{"compound": "O vacancy whose neighbors include 2 N in place of 2 O, near the interface of a-Al₂O₃ on a-InGaZnO₄", "system": "in the amorphous InGaZnO₄, 6.4 Å away from interface 1", "method": "r2SCAN meta-GGA", "remark": "one site in one model; the glass itself may hold the carrier; includes a wider rearrangement of the stack; an unsure charge correction; the same calculation in HSE06 missed its lab check", "transition level above valence band of amorphous InGaZnO4 (+4/+3) [eV]": 0.76, "transition level above valence band of amorphous InGaZnO4 (+3/0) [eV]": 0.87}
{"compound": "a single Ru adatom at an A step (with a square microfacet) of Rh(111)", "method": "transition-state theory on RPBE with PBEsol's prefactor", "remark": "the same calculation in r2SCAN+rVV10 missed its lab check on barriers; functionals disagree on its spin", "rate per path of hopping along the step's foot (25 °C) [s⁻¹]": 2.5, "rate per path of hopping along the step's foot (100 °C) [s⁻¹]": 770, "rate per path of hopping along the step's foot (250 °C) [s⁻¹]": 520000, "rate per path of hopping along the step's foot (400 °C) [s⁻¹]": 1.9e+07}
{"compound": "amorphous-phase InGaZnO₄", "system": "hydroxyl's H at interstitial H (charge -1; with two electrons trapped on metals)", "method": "HSE06 on r²SCAN geometries", "remark": "such values missed their lab check, which had only other elements; a learned potential made the glass; some sites may ionize in a larger cell; some sites aren't minima in HSE06; most sites include a lasting rearrangement of the glass; most sites are probably less stable than at charge +1", "size of the quadrupole coupling C_Q of ²H (mean over 63 sites) [MHz]": 0.243, "size of the quadrupole coupling C_Q of ²H (lowest of 63 sites) [MHz]": 0.149, "size of the quadrupole coupling C_Q of ²H (highest of 63 sites) [MHz]": 0.308, "scatter (1σ) of the size of the quadrupole coupling C_Q of ²H (over 63 sites) [MHz]": 0.038, "size of the quadrupole coupling C_Q of ²H (mean over the 4 sites where its O is bonded to 2 Ga) [MHz]": 0.219, "size of the quadrupole coupling C_Q of ²H (mean over the 3 sites where its O is bonded to 2 Ga and 1 Zn) [MHz]": 0.258}
{"compound": "gas-phase reaction P(OH) → P + OH", "method": "ωB97M-V//PBE0-D3(BJ)", "remark": "not checked against measurements", "bond dissociation enthalpy at 298 K [kJ/mol]": 373.8, "Gibbs energy of reaction at 298 K and 1 bar [kJ/mol]": 343, "Gibbs energy of reaction at 500 K and 1 bar [kJ/mol]": 321, "Gibbs energy of reaction at 700 K and 1 bar [kJ/mol]": 299}
{"compound": "Si2N2O", "space_group": "Cmc21", "system": "O on N's site next to interstitial H, charge +1, spin 1/2, about C1 symmetry", "method": "r²SCAN on HSE06 geometries", "remark": "this charge is never the stable one", "net spin on all the H atoms [electrons]": 0.83, "net spin on all the N atoms [electrons]": 0.10, "net spin on all the O atoms [electrons]": 0.07, "net spin on all the Si atoms [electrons]": 0.00}
{"compound": "free pair of neutral chlorine and lead atoms", "system": "lowest-energy state found, with respect to the isolated atoms", "method": "scalar-relativistic LDA", "remark": "not checked against measurements", "interaction energy (0.7 Å apart) [eV]": 670.6, "interaction energy (0.8 Å apart) [eV]": 406.0, "interaction energy (0.9 Å apart) [eV]": 253.4}
{"compound": "gas-phase fragmentation of the MoHF₂⁻ anion to H⁻ and neutral MoF₂", "method": "ωB97M-V//ωB97X-D3(BJ)", "remark": "not checked against measurements", "dissociation energy at 0 K [eV]": 3.27}
{"compound": "the aqueous oxidation of the Si-Si bond of SiF-Si across the dimer of a nine-atom cage cut from Si(100) and capped with H (a cluster model of silicon) by H2O2", "system": "3 further explicit waters, etchant at 1 mol/L, multistep oxidation", "method": "LC-ωPBE-D3(BJ)/SMD//B3LYP-D4", "remark": "this method missed its lab check", "Gibbs energy barrier at 25 °C (largest rise from the reactants or any minimum reached first) [kJ/mol]": 105.5, "log10 of the Eyring rate per bond in s⁻¹ (25 °C, 1 mol/L of etchant)": -5.7}